DFT results

Si(100)-(2×1), with one F on each dimer atom, etch step (*Si)2(*SiF)Si• + NF3(g) → (*Si)2(*SiF)SiF + NF2(g) (the dangling bond taking F from NF3), 1.18 nm² cell; HSE06-D3(BJ)//r2SCAN+rVV10 (remark: its k-points omit Γ, so the gap may be too wide); calculated pre-reaction bandgap of the thin slab with surface states 1.44 eV; E_HOMO − E_vac of the slab before reaction -6.73 eV; E_LUMO − E_vac of the slab before reaction -5.29 eV; calculated HOMO–LUMO gap of the thin slab at the transition state, including surface states 1.27 eV; calculated E_LUMO − E_HOMO of the reacted thin slab (surface states counted, any gas product removed) 1.88 eV; E_HOMO of the reacted slab (E_vac = 0, any gas product removed) -7.14 eV
C15 NaPt2 in No. 227, r2SCAN-optimized geometry; PBEsol + Boltzmann transport with a constant mean free path (remark: not checked against measurements); [ρ(B) − ρ(0)]/ρ(0) (orbital, B ⊥ J, mean of three axes, Bλ = 100 T nm) 1.5 %; [ρ(B) − ρ(0)]/ρ(0) (orbital, B ⊥ J, mean of three axes, Bλ = 1000 T nm) 37 %; longitudinal orbital MR (three-axis average, field × mean free path = 100 T nm) 0.65 %; longitudinal orbital MR (three-axis average, field × mean free path = 1000 T nm) 13 %